At the RPBE ΔSCF on r2SCAN+rVV10 geometries level, a surface Rh atom (bonded to 9 Rh, and to Cl of the adsorbate; level with the adsorbate-free surface's top heavy atom; one of 5 alike) beside the adsorbed product of the step MoOCl4 → MoOCl3* + Cl* on clean Rh(111) surface (coverage 1.01 × 10¹⁴ cm⁻²) (remark: its lab check passed, but had no case like this; the product may have lower forms) shows a Rh 3d5/2 binding energy (referenced to the Fermi level, calibrated to one measured line) of 306.88 eV and a binding energy offset of the rhodium 3d5/2 photoemission peak from the substrate's own peak of -0.34 eV.